Computed values

CdGaSSb (R3m), Sb(S), at the allowed chemical potentials that minimize its formation energy | r2SCAN+rVV10 with HSE06 band edges | defect formation energy E^f for a mid-gap Fermi level: 0.37 eV
delafossite CuScO2 (R-3m), Er on Cu's site, in the growth that favours it most | r2SCAN with HSE06 band edges | defect formation energy E^f for a mid-gap Fermi level: 4.76 eV
CoBO3 (R-3c), F on O's site, in equilibrium with the phases into which the crystal would decompose | r2SCAN with HSE06 band edges | defect formation energy E^f for a mid-gap Fermi level: 1.41 eV
Al4CO4 (Cmc21), Mg on Al's site, site 4a at 0 0.06 0, in the growth that favours it most | r2SCAN with HSE06 band edges (remark: further charges may be stable) | defect formation energy E^f for a mid-gap Fermi level: 2.60 eV
InSiTe3 (C2/m), v(In), at the allowed chemical potentials that minimize its formation energy | r2SCAN+rVV10 with HSE06 band edges (remark: further charges may be stable) | defect formation energy E^f for a mid-gap Fermi level: 1.80 eV
Cu2B2SeS3 (C2), F on S's site, site 4c at 0.25 0.77 0.31, in the growth that favours it most | r2SCAN with HSE06 band edges (remark: further charges may be stable) | defect formation energy E^f for a mid-gap Fermi level: 2.21 eV
BiScTe3 (R3m), H(i), at the allowed chemical potentials that minimize its formation energy | r2SCAN+rVV10 with HSE06 band edges | defect formation energy E^f for a mid-gap Fermi level: 1.85 eV
LaOSbZn (P4/nmm), v(Zn), at the allowed chemical potentials that minimize its formation energy | r2SCAN with HSE06 band edges | defect formation energy E^f for a mid-gap Fermi level: 0.22 eV
orthorhombic LaInO3 (Pnma), F on O's site, site 4c at 0.46 0.25 0.61, in the growth that favours it most | r2SCAN with HSE06 band edges | defect formation energy E^f for a mid-gap Fermi level: 0.03 eV
Cd3HgTe4 (P-43m), Hg(Cd), at the allowed chemical potentials that minimize its formation energy | r2SCAN+rVV10 with HSE06 band edges | defect formation energy E^f for a mid-gap Fermi level: 0.00 eV
B-Ta2O5 (C2/c), La on Ta's site, in the growth that favours it most | r2SCAN with HSE06 band edges | defect formation energy E^f for a mid-gap Fermi level: 3.54 eV
antiperovskite BiMg3N, Al(Mg), at the allowed chemical potentials that minimize its formation energy | r2SCAN with HSE06 band edges | defect formation energy E^f for a mid-gap Fermi level: 1.81 eV
Ag2HgS4Si (Pmn21), N(S), Wyckoff site 2a, (x, y, z) = (0, 0.39, 0.87), atomic chemical potentials minimizing the defect formation energy | r2SCAN with HSE06 band edges | defect formation energy E^f for a mid-gap Fermi level: 2.70 eV
B1 barium monoxide, v(O), at the allowed chemical potentials that minimize its formation energy | r2SCAN with HSE06 band edges (remark: further charges may be stable) | defect formation energy E^f for a mid-gap Fermi level: -1.52 eV
wurtz-kesterite CZSiS, Zn(Cu), Wyckoff site 2a, (x, y, z) = (0.25, 0.33, 0.75), atomic chemical potentials minimizing the defect formation energy | r2SCAN with HSE06 band edges (remark: further charges may be stable) | defect formation energy E^f for a mid-gap Fermi level: 0.90 eV
Ga5O12Sc3 (Ia-3d), H(i), at the allowed chemical potentials that minimize its formation energy | r2SCAN with HSE06 band edges | defect formation energy E^f for a mid-gap Fermi level: 0.84 eV
CdInPSe (R3m), F(Se), at the allowed chemical potentials that minimize its formation energy | r2SCAN+rVV10 with HSE06 band edges (remark: further charges may be stable) | defect formation energy E^f for a mid-gap Fermi level: 0.69 eV
orthorhombic lanthanum lutetium oxide, Lu(i), at the allowed chemical potentials that minimize its formation energy | r2SCAN with HSE06 band edges | defect formation energy E^f for a mid-gap Fermi level: 2.35 eV
Br6Na3Sm (R-3), Hf(Sm), at the allowed chemical potentials that minimize its formation energy | r2SCAN+rVV10 with HSE06 band edges | defect formation energy E^f for a mid-gap Fermi level: -0.38 eV
alpha-PbO2-type germanium oxide, As(Ge), at the allowed chemical potentials that minimize its formation energy | r2SCAN with HSE06 band edges (remark: further charges may be stable) | defect formation energy E^f for a mid-gap Fermi level: -0.23 eV
Ag2SiTe4Zn (I-4), Al(Si), at the allowed chemical potentials that minimize its formation energy | r2SCAN+rVV10 with HSE06 band edges | defect formation energy E^f for a mid-gap Fermi level: -0.01 eV
CdCu2GeS2Te2 (C2), Sb(Ge), at the allowed chemical potentials that minimize its formation energy | r2SCAN with HSE06 band edges | defect formation energy E^f for a mid-gap Fermi level: 1.18 eV
Aurivillius-phase calcium bismuth tantalate (Cmc21), Ti(Ta), at the allowed chemical potentials that minimize its formation energy | r2SCAN with HSE06 band edges (remark: further charges may be stable) | defect formation energy E^f for a mid-gap Fermi level: 0.00 eV
Ga7Se10 (R32), N on Se's site, site 18f at 0.06 0.86 0.13, in the growth that favours it most | r2SCAN+rVV10 with HSE06 band edges | defect formation energy E^f for a mid-gap Fermi level: 1.45 eV
KNaTe (Pnma), K(i), at the allowed chemical potentials that minimize its formation energy | r2SCAN+rVV10 with HSE06 band edges | defect formation energy E^f for a mid-gap Fermi level: 0.53 eV
MgCd4S5 (R3m), interstitial S, in the growth that favours it most | r2SCAN+rVV10 with HSE06 band edges | defect formation energy E^f for a mid-gap Fermi level: 1.23 eV
HgMg2Te3 (Cc), Te(Hg), at the allowed chemical potentials that minimize its formation energy | r2SCAN+rVV10 with HSE06 band edges | defect formation energy E^f for a mid-gap Fermi level: 1.65 eV
N8O6P6Sr3 (P-3), Mn(Sr), site 2d, (x, y, z) = (1/3, 2/3, 0.12), μi set by the compound's decomposition phases | r2SCAN with HSE06 band edges (remark: further charges may be stable) | defect formation energy E^f for a mid-gap Fermi level: 2.90 eV
P14Sr3 (P21/c), C(P), Wyckoff 4e, fractional coordinates (0.25, 0.0, 0.68), defect formation energy minimized over allowed chemical potentials | r2SCAN with HSE06 band edges | defect formation energy E^f for a mid-gap Fermi level: 2.10 eV
parawollastonite (CaSiO3) (P21/c), Cl on O's site, site 4e at 0.24 0.63 0.01, in the growth that favours it most | r2SCAN with HSE06 band edges | defect formation energy E^f for a mid-gap Fermi level: 1.57 eV
AsIn2P (I-42d), P(In), at the allowed chemical potentials that minimize its formation energy | r2SCAN+rVV10 with HSE06 band edges | defect formation energy E^f for a mid-gap Fermi level: 1.41 eV
O9Te2V2 (P21/c), Te(i), at the allowed chemical potentials that minimize its formation energy | r2SCAN with HSE06 band edges | defect formation energy E^f for a mid-gap Fermi level: 0.96 eV